Simulation summary

Antisite disorder in vanadium trialuminide [I4/mmm, #139] (D022 structure, long-range order parameter 0.00, where 1 is ordered and 0 random, begun with parallel moments, atoms at rest, averaged over directions) was studied in LDA + Kubo-Greenwood on PBEsol geometries (remark: not checked against measurements; a cell changed shape, which a film might not allow), where its spin-resolved residual resistivity for spin aligned with the starting magnetization equals 270 μΩ cm and its spin-down residual resistivity (spin antiparallel to the initial moments) equals 270 μΩ cm.